Computed values

Within DFT (r2SCAN), In2Ba3O5F2 (I4/mmm, no. 139) is found to have a mass density of 6.29 g cm⁻³, an energy relative to competing phases of 10 meV atom⁻¹ and a cohesive energy of 5.03 eV atom⁻¹.

Experimentally, NbLaO4 (monoclinic, C2/c) has a density of 5.906 g/cm³ (powder, X-ray density, XRD unit cell). scheelite NbLaO4 was studied in DFT (r2SCAN), where its mass density equals 5.79 g cm⁻³, its energy relative to competing phases equals -82 meV atom⁻¹ and its cohesive energy equals 7.03 eV atom⁻¹.

Within DFT (r2SCAN), Mo4Lu2O15 (P21/c, no. 14) is found to have a mass density of 5.00 g cm⁻³, an energy relative to competing phases of -2 meV atom⁻¹ and a cohesive energy of 6.10 eV atom⁻¹.

Within DFT (r2SCAN), AlS (Pnnm, no. 58) is found to have a mass density of 2.11 g cm⁻³, an energy relative to competing phases of 63 meV atom⁻¹ and a cohesive energy of 4.25 eV atom⁻¹.

Within DFT (r2SCAN), Y3GaO6 (Cmc21) is found to have a mass density of 5.41 g cm⁻³, an energy relative to competing phases of 2 meV atom⁻¹ and a cohesive energy of 6.65 eV atom⁻¹.

Sr2Pb2CuFeO6 (Pmc21) was studied in r2SCAN+U, where its mass density equals 7.11 g cm⁻³ and its energy relative to competing phases equals 7 meV atom⁻¹.

Nb5ZrC5 (C2/m, no. 12) was studied in DFT (PBEsol), where its mass density equals 7.64 g cm⁻³, its energy relative to competing phases equals 49 meV atom⁻¹ and its Fermi-level density of states equals 0.34 per eV per atom.

Ga9Pd2Lu3 (Immm, no. 71) was studied in DFT (PBEsol), where its mass density equals 9.50 g cm⁻³, its energy relative to competing phases equals 8 meV atom⁻¹ and its Fermi-level density of states equals 0.18 per eV per atom.

Bi3O2S3 (I4/mmm) was studied in r2SCAN+D4, where its mass density equals 7.61 g cm⁻³ and its energy relative to competing phases equals 32 meV atom⁻¹.

Within r2SCAN+rVV10, CoTaSi (Pnma, no. 62) is found to have a mass density of 11.45 g cm⁻³, a cohesive energy of 6.74 eV atom⁻¹ and a Fermi-level density of states of 0.215 per eV per atom.

When GaS (P63/mmc) is measured, the density is 3.86 g/cm³ (298 K). Within r2SCAN+D4, beta-GaS (P63/mmc, no. 194) is found to have a mass density of 3.92 g cm⁻³ and an energy relative to competing phases of -91 meV atom⁻¹.

Within r2SCAN+rVV10, ZrSe5 (Cmcm, no. 63) is found to have a mass density of 5.11 g cm⁻³, an energy relative to competing phases of 37 meV atom⁻¹, a cohesive energy of 4.04 eV atom⁻¹ and a Fermi-level density of states of 0.01 per eV per atom.

Within DFT (r2SCAN), BaZn2P2O8 (P21/c, no. 14) is found to have a mass density of 3.96 g cm⁻³, an energy relative to competing phases of -35 meV atom⁻¹ and a cohesive energy of 5.16 eV atom⁻¹.

Ag2HgGeSe4 (I-4) was studied in r2SCAN+rVV10, where its mass density equals 6.39 g cm⁻³, its energy relative to competing phases equals 16 meV atom⁻¹ and its cohesive energy equals 2.97 eV atom⁻¹.

BiNiHf (F-43m, no. 216) was studied in DFT (r2SCAN), where its mass density equals 12.35 g cm⁻³, its energy relative to competing phases equals 158 meV atom⁻¹, its cohesive energy equals 4.67 eV atom⁻¹ and its Fermi-level density of states equals 0.56 per eV per atom.

SnIrCa (Pnma, no. 62) was studied in DFT (r2SCAN), where its mass density equals 8.94 g cm⁻³, its energy relative to competing phases equals 1 meV atom⁻¹, its cohesive energy equals 4.78 eV atom⁻¹ and its Fermi-level density of states equals 0.52 per eV per atom.

Within r2SCAN+rVV10, Cd5Se4S (P3m1, no. 156) is found to have a mass density of 5.45 g cm⁻³, an energy relative to competing phases of 5 meV atom⁻¹ and a cohesive energy of 2.79 eV atom⁻¹.

Experimentally, BaS3 (P-421m) has a density of 3.94 g/cm³. BaS3 (P21212, no. 18) was studied in r2SCAN+rVV10, where its mass density equals 3.66 g cm⁻³, its energy relative to competing phases equals 59 meV atom⁻¹ and its cohesive energy equals 4.13 eV atom⁻¹.

Re3W2Ti3 (Immm, no. 71) was studied in DFT (r2SCAN), where its mass density equals 14.55 g cm⁻³, its energy relative to competing phases equals 6 meV atom⁻¹, its cohesive energy equals 6.96 eV atom⁻¹ and its Fermi-level density of states equals 0.48 per eV per atom.

Within DFT (r2SCAN), Al2Ir3Ti (P4/mmm, no. 123) is found to have a mass density of 13.49 g cm⁻³, an energy relative to competing phases of 32 meV atom⁻¹, a cohesive energy of 6.56 eV atom⁻¹ and a Fermi-level density of states of 0.31 per eV per atom.

ZrNi2ZnAl4 (I4/mmm) was studied in DFT (r2SCAN), where its mass density equals 5.51 g cm⁻³, its energy relative to competing phases equals 35 meV atom⁻¹, its cohesive energy equals 4.42 eV atom⁻¹ and its Fermi-level density of states equals 0.40 per eV per atom.

Within r2SCAN+rVV10, Ag3Hg2In3Te8 (P-4) is found to have a mass density of 6.40 g cm⁻³, an energy relative to competing phases of 2 meV atom⁻¹ and a cohesive energy of 2.70 eV atom⁻¹.

Within DFT (r2SCAN), PtY4S2 (Cmcm, no. 63) is found to have a mass density of 6.12 g cm⁻³, an energy relative to competing phases of 13 meV atom⁻¹, a cohesive energy of 5.73 eV atom⁻¹ and a Fermi-level density of states of 0.47 per eV per atom.

Within DFT (r2SCAN), LiB6C (Amm2, no. 38) is found to have a mass density of 2.34 g cm⁻³, an energy relative to competing phases of -35 meV atom⁻¹ and a cohesive energy of 6.07 eV atom⁻¹.